First-principles data

Task: estimate the GGA-PBEsol result for strontium hafnium oxide (SrHfO3) (P4mm) (remark: doubtful).
Answer: lowest optical phonon at the zone centre (negative if imaginary) 38.80 cm⁻¹

Task: estimate the GGA-PBEsol result for MgGa2GeN4 (Pmm2) (+2% biaxial strain in the (001) plane).
Answer: lowest optical phonon at the zone centre (negative if imaginary) 146.2 cm⁻¹

Q: What does PET-OMAD-S+D3(BJ) (machine-learned potential) give for OsGe (P213) (+1.6% biaxial (111) strain at constant perpendicular cell length)?
A: The lowest optical phonon at the zone centre (negative if imaginary) is 96.42 cm⁻¹.

Task: estimate the r²SCAN+D3(BJ)-ATM result for GaAl3As4 (Amm2) (uniaxial strain ε = -3% along [100]).
Answer: lowest optical phonon at the zone centre (negative if imaginary) 66.85 cm⁻¹, mean electronic relative permittivity 8.851 and long-wavelength refractive index (mean over directions) 2.975
As measured, Al0.75Ga0.25As (alloy, F-43m) has a refractive index of 3.027 (film, at 1550 nm, m-line grating coupling).